Calculated properties

| Crystal | Symmetry | Case | Theory | C-C bond distance at the defect site [Å] |
|---|---|---|---|---|
| 4H-SiC | P6_3mc | C self-interstitial paired with a substitutional vanadium impurity at the Si site, 4H host, defect with charge -1 and trigonal C3v symmetry | HSE06 at r2SCAN's lattice | 1.383 |